Calculated properties

## the gas-phase ligand exchange Si(OCH3)4 + SiH3N(CH3)2 → Si(N(CH3)2)(OCH3)3 + SiH3OCH3
ωB97X-D3(BJ) results
relative entropy ΔS of the singlet TS in step 2 of 2 at 298 K and 1 bar (separated reactants as zero): -235.8 J/(mol K)
ΔZPE‡ relative to separated reactants (singlet path, step 2 of 2): 13.5 kJ/mol

## ligand redistribution Ta(CH$_3$)$_3$Cl$_2$(g) + Ga(CH$_3$)$_3$(g) → Ta(CH$_3$)$_4$Cl(g) + Ga(CH$_3$)$_2$Cl(g)
ωB97X-D3(BJ) results
relative entropy ΔS of the singlet TS in step 1 of 2 at 298 K and 1 bar (separated reactants as zero): -191.6 J/(mol K)
ΔZPE‡ relative to separated reactants (singlet path, step 1 of 2): 7.2 kJ/mol

## gas-phase protolysis Ti(CH3)2Cp2 + HI → Ti(CH3)2CpI + CpH
ωB97X-D3(BJ) results
relative entropy ΔS of the singlet TS in step 2 of 2 at 298 K and 1 bar (separated reactants as zero): -139.9 J/(mol K)
ΔZPE‡ relative to separated reactants (singlet path, step 2 of 2): 11.4 kJ/mol

## gas-phase ligand exchange MoCp2Cl2 + AlH3 → MoHCpCl2 + AlH2Cp
ωB97X-D3(BJ) results
TS entropy for step 1 of 2 at 298 K and 1 bar relative to the separated reactants, triplet path: -152.7 J/(mol K)
ΔZPE‡ (triplet path, step 1 of 2, relative to separated reactants): 7.8 kJ/mol